DFT results

- SnBr2 (C2/m), at 4 GPa: r2SCAN+rVV10 (remark: without LO-TO splitting) highest optical phonon frequency at Γ 174 1/cm
- Ti₂InN (R3̄m, #166): MACE-MPA-0 (machine-learned potential) (remark: without LO-TO splitting) highest optical phonon frequency at Γ 487 1/cm
- GaBrCl₂ (P1, #1), keeping the InBrCl₂ lattice: r2SCAN+D3(BJ) (remark: without LO-TO splitting) highest optical phonon frequency at Γ 292 1/cm
- delta-Pd2Al3 (P-3m1), +1% biaxial strain in the (11-20) plane: DFT-HSE06 (remark: without LO-TO splitting) highest optical phonon frequency at Γ 320 1/cm